crystal	theory	calculated direct band gap [eV]	calculated band gap in the presence of spin-orbit coupling [eV]	observed
cubic InN	HSE06	0.47	0.47	band gap 0.61 eV (zincblende, direct)